According to binary-encounter-Bethe (BEB) theory on G0W0 levels//ωB97X-D3(BJ), gaseous AlMe(OiPr) (name: isopropoxo(methyl)aluminium) (remark: not checked against measurements) has an electron-impact ionization rate coefficient (Maxwellian electrons, kT = 2 eV) of 6.6e-16 m³/s, an electron-impact ionization rate coefficient (Maxwellian electrons, kT = 3 eV) of 4.4e-15 m³/s, an electron-impact ionization rate coefficient (Maxwellian electrons, kT = 5 eV) of 2.5e-14 m³/s and an electron-impact ionization rate coefficient (Maxwellian electrons, kT = 10 eV) of 1.3e-13 m³/s.
At the r2SCAN+rVV10 level, polar orthorhombic (Pca21) ZrO2 with Er on 6.25% of the cation sites and compensating vacancies on 1.56% of the O sites (epitaxially strained to the (111) plane of the polar phase at 0% biaxial strain, in its own lowest-energy orientation, single Zr30Er2O63 SQS) (remark: not checked against measurements) shows an energy relative to the polar Pca21 film of 0.0 meV per formula unit.
At the HSE06//r2SCAN+rVV10 level, HCl/InP(110) (8.2 molecules nm⁻² adsorbed on the clean surface) (1.47 nm² surface cell) (remark: a rebuilt layer, which a real surface needn't reach; r2SCAN+rVV10 missed its lab check on level shifts) shows a shift of the vacuum level from the unmodified surface (against the potential deep in the slab) of 0.23 eV.
At the RPBE//rev-vdW-DF2 level, the Ti(CH3)Cl3* → Ti(CH3)Cl2* + Cl* step on Al-terminated Al3Ti(110) at a CH3CH(CH2)CH3 precoverage of 3.6 nm⁻² (surface cell area 1.4 nm²) (remark: the barrier may be too high, as the path starts above the reactants' lowest state; DFT didn't follow the whole path; the reactant is unbound in this method, so this means little) shows an activation barrier from the adsorbed reactant of 2.22 eV.
At the RPBE//r2SCAN+rVV10 level, the reaction Hf* + F* + C2H6(g) → Hf(C2H5)* + HF(g) at a top Hf atom (originally bonded to 6 F) on (-111) HfF4 surface (1.78 nm² surface cell) (remark: not checked against measurements) shows a reaction energy of the ligand's uptake of 2.76 eV.
According to r2SCAN, an added chlorine atom in amorphous TiN (avg. over cells, w/o ZPE) (remark: not checked against measurements; the glass itself settled at a site, which makes this unsure; a most stable site has a host atom moved to another place, and a lower one may have been missed; one hop may have a higher saddle; an unconverged hop may be higher; a site's energy may be too low, if the glass itself settled; the chain of hops may not join up in DFT; for H in metallic glasses such barriers are mostly above the measured ones; a learned potential made the glass) has an activation energy of diffusion of 4.11 eV.
According to HSE06 ΔSCF on r2SCAN+rVV10 geometries, a C atom (in C4H13HfO4; bonded to 3 H and O; C-O 1.40 Å; one of 3 alike) of reacted Hf(OMe)4 (turned into C4H13HfO4 (with H from the slab, on O)) on amorphous SiO2 terminated with 2.1 OSiMe3 and 2.1 OH per nm² (coverage = 0.69/nm2) (remark: its lab check passed, but had no case like this; one small patch, and a learned potential made the glass; the surface is metastable, as it has a lower form; other products may be lower) has a core-level C 1s binding energy (from the vacuum level of the adsorbate-free surface, calibrated to one measured line) of 290.63 eV.
At the HISS level, the Mo_Ga defect in β-Ga2O3 (C2/m) (Ga site with 4 O ligands, mean bond length 1.84 Å, net spin moment 0 μB when the charge is +3 and 1 μB when it is +2, metastable geometry at charge +2) (remark: the host also self-traps holes; such values missed their lab check) shows an emission width at 0 K (hole capture at charge +2) of 0.55 eV.
At the r2SCAN-D4/SMD//B3LYP-D4 level, the aqueous cleavage of the Zr-N bond of ZrF3-NH2 (a cluster model of the oxidised surface of a nitride of Zr) by HF with H3O⁺ (3 further explicit waters, etchant at 1 mol/L, its parts already together, a path on which the metal first binds the new group) (remark: this method missed its lab check; includes the metal's uptake of water; the metal may hold too few waters) shows a Gibbs energy of the reactant complex relative to the separated reactants (25 °C) of -157.8 kJ/mol, a Gibbs energy of the first transition state relative to the separated reactants (Zr-F forms and H transfer, 25 °C) of -139.7 kJ/mol, a Gibbs energy of the intermediate relative to the separated reactants (with the bond whole and a new group other than water on the metal, 25 °C) of -171.1 kJ/mol, a Gibbs energy of the second transition state relative to the separated reactants (Zr-N breaks and H transfer, 25 °C) of -120.4 kJ/mol and a Gibbs energy of the product complex relative to the separated reactants (25 °C) of -216.1 kJ/mol.
At the r2SCAN ΔSCF on r2SCAN+rVV10 geometries level, a Si atom (in C4H12NSi; bonded to 2 H and N, and to Si of the surface) of the adsorbed product of the step Si-H* + SiH2(NEt2)2 → Si-SiH2(NEt2)* + HNEt2 on (2×1)-reconstructed Si0.5Ge0.5(100) with each dimer atom capped by a single H (coverage = 0.82/nm2) (remark: its lab check passed, but had no case like this; one random arrangement of the alloy; the product may have lower forms) shows a core-level Si 2p3/2 binding energy (from the vacuum level of the adsorbate-free surface, calibrated to one measured line) of 104.88 eV, a core-level Si 2p3/2 binding-energy shift (relative to the substrate's own line) of 0.93 eV, an initial-state part of the Si 2p3/2 shift (relative to the substrate's own line) of -0.24 eV and a final-state (screening) part of the Si 2p3/2 shift (relative to the substrate's own line) of 1.17 eV.
At the rev-vdW-DF2 level, the step MoF5* + Si* → MoF4* + SiF* on Mo5Si3(110) with Si termination (remark: this method puts whole depositions too far uphill) shows a reaction energy (each species adsorbed separately) of -0.66 eV.
According to transition-state theory on HSE06-D3(BJ)//r2SCAN+rVV10 with a ωB97M-V cluster correction, the reaction Si-H* + VCl4 → Si-VCl3* + HCl (ligand exchange on a hydrogen-ended surface) on silicon (100)-(2×1) surface, dimer dangling bonds each saturated by one H (1.18 nm² surface cell) (remark: not checked against measurements) has a log10 of the rate constant of crossing the barrier in s⁻¹ (from the adsorbed state, 300 °C) of 0.8 and a log10 of the rate constant of crossing the barrier in s⁻¹ (from the adsorbed state, 400 °C) of 2.5.